Simulation summary

| crystal | space group | system | method | remark | peak traction (in rigid separation) [GPa] | opening at the peak traction [Å] |
|---|---|---|---|---|---|---|
| GaAs | F-43m | cleavage along the (111) plane, cut between atomic planes 2.46 Å apart, with Ga outermost on one side and As on the other | r2SCAN meta-GGA | not checked against measurements | 17.0 | 0.6 |
| InGaZnO4 | R3m | cleavage along the (0001) plane, cation-ordered R3m structure, cut between atomic planes 1.96 Å apart, with O outermost on one side and Ga and O on the other | r2SCAN meta-GGA | not checked against measurements | 28.9 | 0.5 |